First-principles data

| Crystal | Space group | Theory | Electrons per atom (filled shells, Fe 3d) | Band centre from the Fermi level (filled shells, Fe 3d) [eV] | Electrons per atom (filled shells, Ni 3d) | Band centre from the Fermi level (filled shells, Ni 3d) [eV] | Electrons per atom (filled shells, Ge 4s) | Band centre from the Fermi level (filled shells, Ge 4s) [eV] |
|---|---|---|---|---|---|---|---|---|
| Fe4Ni2GeSi | P-4m2 | DFT (r2SCAN) | 6.8 | -2.86 | 8.9 | -2.81 | 1.4 | -10.40 |